Relaxed structures from a DFT study of Mg on Hf's site next to Si on Hf's site in HfO2 (P21/c)

They can include metastable forms, forms that only their symmetry keeps from distorting, and reference structures, such as a clean host or a free molecule. Many lattices were held, and may come from another functional. Learned potentials proposed many of the starting structures, and made any amorphous part.

A supercell with the defect (46 Hf, 1 Mg, 96 O and 1 Si atoms, charge -1, net moment 1 μB), relaxed in HSE06:
144
Lattice="-4.2489 10.3633 -5.2169 4.2489 10.3633 5.2169 11.0918 -5.1816 -5.2374" pbc="T T T"
Mg 7.608 5.468 -8.947
O 6.108 6.534 -7.922
O 6.61 3.799 -7.711
O 6.685 9.023 -7.738
O 8.533 5.984 -7.131
O 8.469 0.866 -7.049
O 3.344 6.031 -7.023
O 8.497 11.237 -7.045
Hf 5.102 4.973 -6.776
Hf 5.113 10.133 -6.772
Hf 7.348 7.471 -6.387
Hf 7.295 2.381 -6.326
Hf 2.203 7.608 -6.299
O 3.957 8.61 -6.066
O 9.041 8.616 -6.063
O 8.998 -1.697 -6.029
O 3.908 3.46 -6.015
O 9.016 3.466 -6.042
O -1.094 8.505 -5.82
O 10.769 -3.868 -5.406
O 10.859 1.252 -5.4
O 10.878 6.411 -5.358
O 5.755 11.622 -5.356
O 5.735 1.254 -5.343
O 5.764 6.423 -5.337
O 0.482 6.555 -5.275
O 0.609 11.629 -5.342
O 10.923 11.616 -5.34
O 1.297 9.177 -5.209
O 6.219 3.917 -5.1
O 6.235 9.101 -5.126
O 8.082 6.846 -4.486
O 8.05 1.713 -4.437
O 2.934 6.894 -4.448
O -2.183 12.061 -4.449
O 2.94 12.076 -4.445
O 8.081 12.066 -4.44
Si -0.608 7.578 -4.319
Hf 4.675 7.99 -4.163
Hf 9.759 7.97 -4.167
Hf 9.789 -2.409 -4.14
Hf 4.651 2.809 -4.138
Hf 9.755 2.802 -4.15
Hf -0.521 13.123 -4.15
Hf 4.648 13.164 -4.149
Hf 9.805 13.206 -4.138
Hf 6.884 0.21 -3.702
Hf 11.993 0.208 -3.725
Hf 1.747 5.434 -3.694
Hf 6.87 5.394 -3.708
Hf 12 5.394 -3.697
Hf 11.967 10.541 -3.691
Hf 1.748 10.557 -3.741
Hf 6.888 10.577 -3.724
Hf 6.872 15.762 -3.681
O 8.606 -0.871 -3.428
O 3.461 4.318 -3.414
O 8.58 4.29 -3.409
O -0.875 9.012 -3.409
O 3.511 9.496 -3.433
O 8.588 9.457 -3.418
O 3.456 14.661 -3.4
O 8.571 14.665 -3.426
O 0.15 6.691 -2.892
O 10.44 1.33 -2.758
O 5.33 11.693 -2.751
O 5.31 1.316 -2.722
O 5.299 6.514 -2.734
O 10.42 6.512 -2.743
O 0.195 11.697 -2.734
O 10.415 11.668 -2.749
O 5.289 16.877 -2.699
O 5.792 -1.346 -2.547
O 5.769 3.846 -2.499
O 10.894 3.846 -2.492
O 0.65 3.883 -2.506
O 5.801 9.023 -2.506
O 10.902 9.022 -2.512
O 0.673 14.214 -2.485
O 5.764 14.202 -2.504
O 0.886 9.206 -2.312
O 2.508 0.809 -1.779
O 7.636 0.872 -1.825
O 2.444 6.048 -1.815
O 7.629 6.08 -1.844
O 12.723 6.051 -1.821
O 7.625 11.239 -1.829
O 2.558 11.288 -1.841
O 2.486 16.434 -1.818
Hf 4.227 10.158 -1.551
Hf 4.187 15.337 -1.553
Hf 4.246 -0.273 -1.466
Hf -0.922 4.943 -1.52
Hf 4.202 4.953 -1.53
Hf 9.333 4.96 -1.535
Hf -0.882 10.14 -1.517
Hf 9.334 10.145 -1.537
Hf -0.885 15.321 -1.529
Hf 6.434 2.363 -1.091
Hf 11.577 2.375 -1.09
Hf 11.554 7.55 -1.087
Hf 1.326 7.573 -1.081
Hf 6.434 7.553 -1.09
Hf 1.338 12.723 -1.103
Hf 6.456 12.741 -1.101
Hf 1.315 17.958 -1.067
Hf 1.327 2.33 -1.047
O 3.027 3.466 -0.822
O 8.142 3.479 -0.802
O 13.278 3.476 -0.806
O 3.055 8.652 -0.799
O 8.133 8.67 -0.779
O 3.033 13.846 -0.791
O 4.858 6.441 -0.125
O 9.975 6.434 -0.12
O 4.89 11.646 -0.135
O 0.234 3.931 0.113
O 5.335 3.925 0.1
O 10.461 3.923 0.11
O 5.356 9.115 0.118
O 10.454 9.105 0.091
O 0.23 14.274 0.123
O 5.344 14.361 0.09
O 0.263 19.462 0.109
O 0.22 9.09 0.157
O 2.067 6.913 0.794
O 7.183 6.868 0.777
O 12.275 6.91 0.795
O 2.086 12.075 0.796
O 7.195 12.065 0.799
O 2.145 17.209 0.823
Hf 3.786 7.999 1.084
Hf 8.895 7.977 1.076
Hf 3.801 13.176 1.073
Hf 5.979 5.387 1.518
Hf 6.029 10.572 1.542
O 2.623 4.326 1.8
O 2.623 9.493 1.822
O 2.596 14.654 1.814
O 7.69 9.407 1.894
O 4.433 6.526 2.493
O 4.474 11.697 2.477
O 4.938 9.026 2.732
Hf 3.375 10.16 3.727
